A Ga atom (bonded to 4 O; 3.69 Å from the defect) at an O vacancy holding one H (charge +1; as H on metal; the missing O was bonded to 3 In and 1 Zn; nearest metals In at 1.8 Å, In at 2.5 Å, In at 2.8 Å, In at 2.9 Å and Zn at 3.0 Å) in low-density amorphous structure of InGaZnO4 at 5.53 grams per cubic centimetre was studied in r²SCAN (remark: not checked against measurements; a learned potential made the glass; without the cell's charged background, about 0.2 eV higher per unit of positive charge; with the core hole its sign may differ), where its initial-state Ga 1s binding-energy shift (relative to its element's mean in the defect-free film) equals 0.02 eV and its initial-state Ga 1s binding-energy shift (relative to the same atom without the defect) equals 0.13 eV.